In experiments on unstrained ZnSiP2 (I-42d), the smallest direct gap is 2.96 eV (300 K, electroreflectance). HSE12s gives chalcopyrite ZnSiP2 [I-42d] (-1% uniaxial strain along [110]) a calculated lowest direct bandgap of 2.038 eV, an E_strain of 0.884 meV per atom and a uniaxial tensile stress (negative in compression) of -1.494 GPa.